{"compound": "freestanding (011)-oriented Hf0.5Zr0.5O2 thin film 4 cation layers thick, cut from the ferroelectric orthorhombic Pca2_1 phase", "system": "polar axis c, Hf and Zr in alternate planes, with 3 H2O taken up on each face and 1 × (H⁺ taken off on the positive face and H⁺ added on the negative face) per 37 Å² cell", "method": "r2SCAN+rVV10", "remark": "not checked against measurements", "average M–O_3c bond length on the positive polar face [Å]": 2.08, "average Bader charge on O atoms bonded to 3 cations at the positively polarized surface [e]": -1.29, "average bond length of OH coordinated to 1 cation on the positively polarized surface [Å]": 2.09, "mean net charge from Bader analysis of OH with 1 cation neighbour on the polarisation's positive face [e]": -0.69, "mean metal–OH distance for OH bonded to 2 metal atoms at the positive polar face [Å]": 2.19, "mean atoms-in-molecules (AIM) charge of OH shared by 2 cations on the positively poled face [e]": -0.71}
{"compound": "m-ZrO2 (-111) slab in vacuum (P21/c, 5 cation layers)", "system": "with 4 × (O replaced by 2 F) on each face per 44 Å² cell", "method": "r2SCAN+rVV10", "remark": "not checked against measurements", "mean cation–O bond length for 3-coordinate O at the surface [Å]": 2.07, "average net atomic charge (Bader) of surface oxygen with 3 cation neighbors [e]": -1.26, "mean cation–O bond length for 4-coordinate O at the surface [Å]": 2.21, "average net atomic charge (Bader) of surface oxygen with 4 cation neighbors [e]": -1.33}
{"compound": "freestanding (010)-oriented HfO2 thin film 6 cation layers thick, cut from the ferroelectric orthorhombic Pca2_1 phase", "system": "polar axis c, with 2 × (O replaced by NH) on each face per 26 Å² cell", "method": "r2SCAN+rVV10", "remark": "not checked against measurements", "mean cation–O bond length for 3-coordinate O at the surface [Å]": 2.11, "average net atomic charge (Bader) of surface oxygen with 3 cation neighbors [e]": -1.34, "mean cation–O bond length for 4-coordinate O at the surface [Å]": 2.18, "average net atomic charge (Bader) of surface oxygen with 4 cation neighbors [e]": -1.32}